{"compound": "Sn2Ge3SSe4", "space_group": "R3m", "system": "+1.2% biaxial strain in the (10-10) plane", "method": "HSE", "c-axis length [Å]": 53.42, "calculated density [g/cc]": 5.380, "average distance from each atom to its closest neighbor [Å]": 2.677, "minimum first-shell distance around Se [Å]": 2.637, "maximum first-shell bond length around selenium [Å]": 3.131, "perpendicular strain ε⊥ along the (10-10) normal [%]": -0.823}
{"compound": "Au5Pd2Zn", "space_group": "I4/mmm", "method": "r²SCAN", "remark": "doubtful", "c-axis length [Å]": 15.45}
{"compound": "Pt5Pd2Zn", "space_group": "I4/mmm", "system": "(100) plane strained biaxially by +1.2%", "method": "r²SCAN", "c-axis length [Å]": 15.92, "calculated density [g/cc]": 17.27, "average distance from each atom to its closest neighbor [Å]": 2.736, "minimum first-shell distance around Pt [Å]": 2.725, "maximum first-shell bond length around platinum [Å]": 2.871, "perpendicular strain ε⊥ along the (100) normal [%]": -1.633}
{"compound": "scheelite-type LuVO4", "space_group": "I41/a", "system": "(110) plane strained biaxially by -2.4%", "method": "r²SCAN", "c-axis length [Å]": 10.74, "calculated density [g/cc]": 7.221, "average distance from each atom to its closest neighbor [Å]": 1.817, "minimum first-shell distance around V [Å]": 1.714, "maximum first-shell bond length around vanadium [Å]": 1.742, "perpendicular strain ε⊥ along the (110) normal [%]": 2.467, "observed": "unstrained LuVO4 (zircon type, I41/amd): density = 6.23 g/cm³"}
{"compound": "La4Pb2O", "space_group": "I4/mmm", "system": "uniaxial strain ε = -2.4% along [100]", "method": "r²SCAN", "c-axis length [Å]": 18.25, "calculated density [g/cc]": 7.752, "average distance from each atom to its closest neighbor [Å]": 2.903, "minimum first-shell distance around La [Å]": 2.373, "maximum first-shell bond length around lanthanum [Å]": 4.047, "average transverse strain [%]": 0.858}
{"compound": "AgCdHgBSe4", "space_group": "I-4", "system": "uniaxial strain ε = +1% along [100]", "method": "HSE", "c-axis length [Å]": 11.47, "calculated density [g/cc]": 6.452, "average distance from each atom to its closest neighbor [Å]": 2.299, "minimum first-shell distance around Cd [Å]": 2.655, "maximum first-shell bond length around cadmium [Å]": 2.655, "average transverse strain [%]": -0.382}
{"compound": "Sc3FeGa3Ge2", "space_group": "P-62m", "system": "(10-10) plane strained biaxially by -1%", "method": "r²SCAN", "c-axis length [Å]": 3.920, "calculated density [g/cc]": 6.045, "average distance from each atom to its closest neighbor [Å]": 2.569, "minimum first-shell distance around Ga [Å]": 2.487, "maximum first-shell bond length around gallium [Å]": 2.685, "perpendicular strain ε⊥ along the (10-10) normal [%]": 0.679}
{"compound": "6H-ZnS", "system": "(10-10) plane strained biaxially by -2%", "method": "HSE", "c-axis length [Å]": 18.42, "calculated density [g/cc]": 4.159, "average distance from each atom to its closest neighbor [Å]": 2.325, "minimum first-shell distance around S [Å]": 2.323, "maximum first-shell bond length around sulfur [Å]": 2.340, "perpendicular strain ε⊥ along the (10-10) normal [%]": 1.676, "observed": "unstrained ZnS (6H, P63mc): a = 3.82, c = 18.72 Å, density = 4.099 g/cm³"}